According to G₀W₀@r2SCAN + r2SCAN relaxation energies, an interstitial silver atom in rhombohedral perovskite lanthanum aluminium oxide (remark: a lower state may be missing; less sure for a partly filled d or f shell; r2SCAN misplaces the host's 4f levels; the host's gap may be too narrow; not converged with the cell's size; not checked against measurements) has a (3+/2+) defect level above the top of the valence band of 1.02 eV and a (2+/+) defect level above the top of the valence band of 1.69 eV.